{"formula": "SrBa8B6N12", "sg": "Pm-3m, No. 221", "case": "electrons as charge carriers", "xc": "r2SCAN with spin–orbit coupling", "S (300 K, doping 1e+18 cm⁻³) [uV/K]": -423, "S (300 K, doping 1e+19 cm⁻³) [uV/K]": -245, "S (300 K, doping 1e+20 cm⁻³) [uV/K]": -141, "S (300 K, doping 1e+21 cm⁻³) [uV/K]": -50}
{"formula": "ordered Ga0.75Al0.25P", "sg": "I-42m, No. 121", "case": "electrons as charge carriers", "xc": "r2SCAN with spin–orbit coupling", "S (300 K, doping 1e+18 cm⁻³) [uV/K]": -524, "S (300 K, doping 1e+19 cm⁻³) [uV/K]": -328, "S (300 K, doping 1e+20 cm⁻³) [uV/K]": -147, "S (300 K, doping 1e+21 cm⁻³) [uV/K]": -43}
{"formula": "GaF3", "sg": "R-3c, No. 167", "case": "hole-type charge carriers", "xc": "r2SCAN with spin–orbit coupling", "remark": "The holes are so heavy that they may hop rather than move in bands, which the calculation assumes", "S (300 K, doping 1e+18 cm⁻³) [uV/K]": 860, "S (300 K, doping 1e+19 cm⁻³) [uV/K]": 661, "S (300 K, doping 1e+20 cm⁻³) [uV/K]": 463, "S (300 K, doping 1e+21 cm⁻³) [uV/K]": 267}
{"formula": "ZnO", "sg": "P3m1, No. 156", "case": "electrons as charge carriers", "xc": "r2SCAN with spin–orbit coupling", "S (300 K, doping 1e+18 cm⁻³) [uV/K]": -282, "S (300 K, doping 1e+19 cm⁻³) [uV/K]": -113, "S (300 K, doping 1e+20 cm⁻³) [uV/K]": -33}
{"formula": "Zn2In2S5", "sg": "R3m", "case": "electrons", "xc": "HSE06 with spin–orbit coupling", "S (300 K, doping 1e+18 cm⁻³) [uV/K]": -291, "S (300 K, doping 1e+19 cm⁻³) [uV/K]": -120, "S (300 K, doping 1e+20 cm⁻³) [uV/K]": -33}
{"formula": "Ba2Ge5Si3O18", "sg": "P-6", "case": "electrons", "xc": "HSE06 with spin–orbit coupling", "S (300 K, doping 1e+18 cm⁻³) [uV/K]": -398, "S (300 K, doping 1e+19 cm⁻³) [uV/K]": -208, "S (300 K, doping 1e+20 cm⁻³) [uV/K]": -66}
{"formula": "AlZn2CuSe4", "sg": "I-42m, No. 121", "case": "electrons as charge carriers", "xc": "HSE06 with spin–orbit coupling", "S (300 K, doping 1e+18 cm⁻³) [uV/K]": -252, "S (300 K, doping 1e+19 cm⁻³) [uV/K]": -92, "S (300 K, doping 1e+20 cm⁻³) [uV/K]": -24}
{"formula": "Sr2BN2Cl", "sg": "Pnma, No. 62", "case": "electrons as charge carriers", "xc": "HSE06 with spin–orbit coupling", "S (300 K, doping 1e+18 cm⁻³) [uV/K]": -382, "S (300 K, doping 1e+19 cm⁻³) [uV/K]": -193, "S (300 K, doping 1e+20 cm⁻³) [uV/K]": -58}
{"formula": "Sc2S3", "sg": "P-1, No. 2", "case": "electrons as charge carriers", "xc": "HSE06 with spin–orbit coupling", "S (300 K, doping 1e+18 cm⁻³) [uV/K]": -632, "S (300 K, doping 1e+19 cm⁻³) [uV/K]": -433, "S (300 K, doping 1e+20 cm⁻³) [uV/K]": -237, "S (300 K, doping 1e+21 cm⁻³) [uV/K]": -55}
{"formula": "ordered Mg0.75Cd0.25Te", "sg": "P-4m2, No. 115", "case": "hole-type charge carriers", "xc": "HSE06 with spin–orbit coupling", "S (300 K, doping 1e+18 cm⁻³) [uV/K]": 519, "S (300 K, doping 1e+19 cm⁻³) [uV/K]": 324, "S (300 K, doping 1e+20 cm⁻³) [uV/K]": 146, "S (300 K, doping 1e+21 cm⁻³) [uV/K]": 40}
{"formula": "r-BS", "sg": "R-3m, No. 166", "case": "hole-type charge carriers", "xc": "HSE06 with spin–orbit coupling", "S (300 K, doping 1e+18 cm⁻³) [uV/K]": 479, "S (300 K, doping 1e+19 cm⁻³) [uV/K]": 283, "S (300 K, doping 1e+20 cm⁻³) [uV/K]": 110, "S (300 K, doping 1e+21 cm⁻³) [uV/K]": 25}
{"formula": "VLi7N4", "sg": "P42/nmc, No. 137", "case": "hole-type charge carriers", "xc": "HSE06 with spin–orbit coupling", "S (300 K, doping 1e+18 cm⁻³) [uV/K]": 522, "S (300 K, doping 1e+19 cm⁻³) [uV/K]": 325, "S (300 K, doping 1e+20 cm⁻³) [uV/K]": 146, "S (300 K, doping 1e+21 cm⁻³) [uV/K]": 39}
{"formula": "InBi3S6", "sg": "R3m, No. 160", "case": "hole-type charge carriers", "xc": "r2SCAN with spin–orbit coupling", "remark": "The undoped crystal's own electrons and holes change the coefficient by 10 μV/K or more up to 10¹⁸ per cm³ at 600 K and up to 10¹⁹ at 900 K, and the second set's often at heavier doping and lower temperature too. Those values, of which some even have their sign reversed, hang on the gap, and on giving electrons and holes the same relaxation time. r2SCAN usually makes a gap too narrow. HSE06 gives these bands a gap of 0.81 eV", "S (300 K, doping 1e+18 cm⁻³) [uV/K]": 469, "S (300 K, doping 1e+19 cm⁻³) [uV/K]": 274, "S (300 K, doping 1e+20 cm⁻³) [uV/K]": 100, "S (300 K, doping 1e+21 cm⁻³) [uV/K]": 72}
{"formula": "CoScC2", "sg": "P4/nmm, No. 129", "case": "hole-type charge carriers", "xc": "r2SCAN with spin–orbit coupling", "remark": "The undoped crystal's own electrons and holes change the coefficient by 10 μV/K or more up to 10²⁰ per cm³ at 300 K, up to 10²¹ at 600 K and up to 10²¹ at 900 K, and the second set's often at heavier doping and lower temperature too. Those values, of which some even have their sign reversed, hang on the overlap, and on giving electrons and holes the same relaxation time. r2SCAN can close a real gap", "S (300 K, doping 1e+18 cm⁻³) [uV/K]": -9, "S (300 K, doping 1e+19 cm⁻³) [uV/K]": -9, "S (300 K, doping 1e+20 cm⁻³) [uV/K]": -9, "S (300 K, doping 1e+21 cm⁻³) [uV/K]": -4}
{"formula": "Li4GeO4", "sg": "Cmcm, No. 63", "case": "electrons as charge carriers", "xc": "r2SCAN with spin–orbit coupling", "S (300 K, doping 1e+18 cm⁻³) [uV/K]": -424, "S (300 K, doping 1e+19 cm⁻³) [uV/K]": -231, "S (300 K, doping 1e+20 cm⁻³) [uV/K]": -79}
{"formula": "SnCu2BaS4", "sg": "C2, No. 5", "case": "electrons as charge carriers", "xc": "HSE06 with spin–orbit coupling", "S (300 K, doping 1e+18 cm⁻³) [uV/K]": -363, "S (300 K, doping 1e+19 cm⁻³) [uV/K]": -178, "S (300 K, doping 1e+20 cm⁻³) [uV/K]": -51}
{"formula": "LaYO2Se", "sg": "P21/m", "case": "electrons", "xc": "r2SCAN with spin–orbit coupling", "S (300 K, doping 1e+18 cm⁻³) [uV/K]": -544, "S (300 K, doping 1e+19 cm⁻³) [uV/K]": -348, "S (300 K, doping 1e+20 cm⁻³) [uV/K]": -166, "S (300 K, doping 1e+21 cm⁻³) [uV/K]": -57}
{"formula": "MgCu2GeSe4", "sg": "I-42m, No. 121", "case": "hole-type charge carriers", "xc": "HSE06 with spin–orbit coupling", "S (300 K, doping 1e+18 cm⁻³) [uV/K]": 508, "S (300 K, doping 1e+19 cm⁻³) [uV/K]": 314, "S (300 K, doping 1e+20 cm⁻³) [uV/K]": 144, "S (300 K, doping 1e+21 cm⁻³) [uV/K]": 59}
{"formula": "Cr2GaNaO8", "sg": "C2/m, No. 12", "case": "electrons as charge carriers", "xc": "HSE06 with spin–orbit coupling", "S (300 K, doping 1e+18 cm⁻³) [uV/K]": -677, "S (300 K, doping 1e+19 cm⁻³) [uV/K]": -479, "S (300 K, doping 1e+20 cm⁻³) [uV/K]": -284, "S (300 K, doping 1e+21 cm⁻³) [uV/K]": -114}
{"formula": "CuHg2BS4", "sg": "I-4", "case": "electrons", "xc": "r2SCAN with spin–orbit coupling", "remark": "The undoped crystal's own electrons and holes change the coefficient by 10 μV/K or more up to 10¹⁸ per cm³ at 600 K and up to 10¹⁹ at 900 K, and the second set's often at heavier doping and lower temperature too. Those values hang on the gap, and on giving electrons and holes the same relaxation time. r2SCAN usually makes a gap too narrow. HSE06 gives these bands a gap of 1.27 eV", "S (300 K, doping 1e+18 cm⁻³) [uV/K]": -228, "S (300 K, doping 1e+19 cm⁻³) [uV/K]": -84, "S (300 K, doping 1e+20 cm⁻³) [uV/K]": -40}
{"formula": "Sr3B2N4", "sg": "Pm-3m, No. 221", "case": "hole-type charge carriers", "xc": "HSE06 with spin–orbit coupling", "S (300 K, doping 1e+18 cm⁻³) [uV/K]": 562, "S (300 K, doping 1e+19 cm⁻³) [uV/K]": 365, "S (300 K, doping 1e+20 cm⁻³) [uV/K]": 183, "S (300 K, doping 1e+21 cm⁻³) [uV/K]": 55}
{"formula": "ordered HgSe0.25S0.75", "sg": "Pmn21, No. 31", "case": "hole-type charge carriers", "xc": "r2SCAN with spin–orbit coupling", "remark": "The undoped crystal's own electrons and holes change the coefficient by 10 μV/K or more up to 10¹⁹ per cm³ at 300 K, up to 10²⁰ at 600 K and up to 10²⁰ at 900 K, and the second set's often at heavier doping and lower temperature too. Those values, of which some even have their sign reversed, hang on the overlap, and on giving electrons and holes the same relaxation time. r2SCAN can close a real gap", "S (300 K, doping 1e+18 cm⁻³) [uV/K]": -48, "S (300 K, doping 1e+19 cm⁻³) [uV/K]": 74, "S (300 K, doping 1e+20 cm⁻³) [uV/K]": 152, "S (300 K, doping 1e+21 cm⁻³) [uV/K]": 53}
{"formula": "MgLi2Si", "sg": "P-43m, No. 215", "case": "electrons as charge carriers", "xc": "HSE06 with spin–orbit coupling", "S (300 K, doping 1e+18 cm⁻³) [uV/K]": -506, "S (300 K, doping 1e+19 cm⁻³) [uV/K]": -309, "S (300 K, doping 1e+20 cm⁻³) [uV/K]": -127, "S (300 K, doping 1e+21 cm⁻³) [uV/K]": -30}
{"formula": "HgAg2SiSe2S2", "sg": "C2, No. 5", "case": "hole-type charge carriers", "xc": "HSE06 with spin–orbit coupling", "S (300 K, doping 1e+18 cm⁻³) [uV/K]": 553, "S (300 K, doping 1e+19 cm⁻³) [uV/K]": 357, "S (300 K, doping 1e+20 cm⁻³) [uV/K]": 177, "S (300 K, doping 1e+21 cm⁻³) [uV/K]": 61}